Calculated properties

| Compound | System | Functional | Remark | Bader charge of Ir [e] | Total spin moment M_tot [Bohr magnetons] |
|---|---|---|---|---|---|
| an extra Ir atom in amorphous La2Si2O7 | charge 0, mean over cells' lowest sites | DFT-r2SCAN | a learned potential made the glass | -0.03 | 1 |